Calculations on a surface W atom (bonded to 10 W, and to C of the adsorbate; level with the adsorbate-free surface's top heavy atom; one of 3 alike) beside reacted tricarbonyl(2,3-dimethylbutadiene)ruthenium (split into C8H10O2Ru (on W) and CO (on W)) on pristine tungsten (110) substrate (θ = 0.88 nm⁻²) with RPBE ΔSCF on r²SCAN+rVV10 geometries (remark: its lab check passed, but had no case like this; other products may be lower) yield a W 4f7/2 core-level binding energy relative to E_F (calibrated against one experimental peak) of 31.10 eV and a W 4f7/2 binding energy shift relative to the substrate peak of -0.29 eV.